Simulation summary

1. AlGa2Sc3 (Cmmm): DFT-r2SCAN optical reflectivity R at 450 nm 55 %, optical reflectivity R at 550 nm 59 %, optical reflectivity R at 633 nm 61 %, optical reflectivity R at 650 nm 61 %
2. NiAs-type NiTe (P63/mmc): DFT-r2SCAN optical reflectivity R at 450 nm 42 %, optical reflectivity R at 550 nm 56 %, optical reflectivity R at 633 nm 67 %, optical reflectivity R at 650 nm 68 %
3. Ti4IrZn (C2/m): DFT-r2SCAN optical reflectivity R at 450 nm 51 %, optical reflectivity R at 550 nm 60 %, optical reflectivity R at 633 nm 60 %, optical reflectivity R at 650 nm 60 %
4. FeAcPH (P4/nmm): DFT-r2SCAN optical reflectivity R at 450 nm 33 %, optical reflectivity R at 550 nm 37 %, optical reflectivity R at 633 nm 40 %, optical reflectivity R at 650 nm 42 %
5. Sr5In2 (Ibam): DFT-r2SCAN optical reflectivity R at 450 nm 54 %, optical reflectivity R at 550 nm 57 %, optical reflectivity R at 633 nm 58 %, optical reflectivity R at 650 nm 58 %
6. In3ZnBa2 (Cm): DFT-r2SCAN optical reflectivity R at 450 nm 58 %, optical reflectivity R at 550 nm 56 %, optical reflectivity R at 633 nm 55 %, optical reflectivity R at 650 nm 55 %
7. CoRh2IrO8 (P2/m): r2SCAN+U optical reflectivity R at 450 nm 31 %, optical reflectivity R at 550 nm 30 %, optical reflectivity R at 633 nm 23 %, optical reflectivity R at 650 nm 22 %
8. Re2Er (P63/mmc): DFT-r2SCAN optical reflectivity R at 450 nm 55 %, optical reflectivity R at 550 nm 60 %, optical reflectivity R at 633 nm 66 %, optical reflectivity R at 650 nm 66 %
9. Bi3AuSr (Pmn21): r2SCAN+rVV10 optical reflectivity R at 450 nm 51 %, optical reflectivity R at 550 nm 56 %, optical reflectivity R at 633 nm 54 %, optical reflectivity R at 650 nm 54 %
10. AlMgY (Imma): DFT-r2SCAN optical reflectivity R at 450 nm 52 %, optical reflectivity R at 550 nm 56 %, optical reflectivity R at 633 nm 58 %, optical reflectivity R at 650 nm 58 %
11. Au3PtCa2Ge4 (P-4m2): DFT-r2SCAN optical reflectivity R at 450 nm 41 %, optical reflectivity R at 550 nm 49 %, optical reflectivity R at 633 nm 62 %, optical reflectivity R at 650 nm 64 %
12. Au4Ag4Te (I4/mmm): DFT-r2SCAN optical reflectivity R at 450 nm 61 %, optical reflectivity R at 550 nm 63 %, optical reflectivity R at 633 nm 63 %, optical reflectivity R at 650 nm 64 %
13. La6P5Se (C2/m): r2SCAN+rVV10 optical reflectivity R at 450 nm 29 %, optical reflectivity R at 550 nm 30 %, optical reflectivity R at 633 nm 32 %, optical reflectivity R at 650 nm 32 %
14. Bi2Pt3Te2 (C2/m): DFT-r2SCAN optical reflectivity R at 450 nm 57 %, optical reflectivity R at 550 nm 60 %, optical reflectivity R at 633 nm 63 %, optical reflectivity R at 650 nm 64 %
15. NbHfB4 (P6/mmm): DFT-r2SCAN optical reflectivity R at 450 nm 44 %, optical reflectivity R at 550 nm 53 %, optical reflectivity R at 633 nm 62 %, optical reflectivity R at 650 nm 61 %
16. Pd4Y5Si6 (Immm): DFT-r2SCAN optical reflectivity R at 450 nm 46 %, optical reflectivity R at 550 nm 46 %, optical reflectivity R at 633 nm 45 %, optical reflectivity R at 650 nm 46 %
17. Sr2TiRuO6 (P4/mmm): DFT-r2SCAN optical reflectivity R at 450 nm 22 %, optical reflectivity R at 550 nm 22 %, optical reflectivity R at 633 nm 20 %, optical reflectivity R at 650 nm 19 %
18. InPt2Ge (Pmmn): DFT-r2SCAN optical reflectivity R at 450 nm 53 %, optical reflectivity R at 550 nm 53 %, optical reflectivity R at 633 nm 56 %, optical reflectivity R at 650 nm 55 %
19. Zn6AuPt5 (Cmmm): DFT-r2SCAN optical reflectivity R at 450 nm 48 %, optical reflectivity R at 550 nm 55 %, optical reflectivity R at 633 nm 60 %, optical reflectivity R at 650 nm 61 %
20. AlGa3Sr4 (Pmm2): DFT-r2SCAN optical reflectivity R at 450 nm 42 %, optical reflectivity R at 550 nm 44 %, optical reflectivity R at 633 nm 43 %, optical reflectivity R at 650 nm 44 %
21. AuRhSr2 (Amm2): DFT-r2SCAN optical reflectivity R at 450 nm 48 %, optical reflectivity R at 550 nm 52 %, optical reflectivity R at 633 nm 49 %, optical reflectivity R at 650 nm 49 %
22. Al16Pd7Ti6 (Fm-3m): DFT-r2SCAN optical reflectivity R at 450 nm 50 %, optical reflectivity R at 550 nm 56 %, optical reflectivity R at 633 nm 56 %, optical reflectivity R at 650 nm 56 %
23. Sn2Cu2Sr (C2/m): DFT-r2SCAN optical reflectivity R at 450 nm 48 %, optical reflectivity R at 550 nm 49 %, optical reflectivity R at 633 nm 48 %, optical reflectivity R at 650 nm 47 %
24. Al11IrY (C2/m): DFT-r2SCAN optical reflectivity R at 450 nm 69 %, optical reflectivity R at 550 nm 72 %, optical reflectivity R at 633 nm 74 %, optical reflectivity R at 650 nm 74 %